Computed values

With HSE12, we obtain for NbCoPdSi2 in I-4m2 (remark: doubtful) a lowest zone-center optical phonon frequency (negative if imaginary) of 106.1 1/cm.
With WC, we obtain for BaZnGa in P-6m2 a lowest zone-center optical phonon frequency (negative if imaginary) of 76.63 1/cm.
Calculations on RuNiP in P-62m with PBEsol yield a lowest zone-center optical phonon frequency (negative if imaginary) of 62.36 1/cm.
Calculations on VSn2S2Se4 in P3m1 (using the TaSn2S2Se4 cell parameters) with r2SCAN+rVV10 yield a lowest zone-center optical phonon frequency (negative if imaginary) of -181.0 1/cm.